Within PBEsol, Sn incorporated on the Y sublattice (site 1 of 2) in bixbyite yttrium(III) oxide (site fraction 1/16) is found to have a substitution energy E_sub of 6.36 eV. Within optB88-vdW, P incorporated on the Te sublattice in RhGeTe (Pbca, #61) (site fraction 1/8) is found to have a calculated energy separation between the highest filled and lowest empty states of 0.000 eV.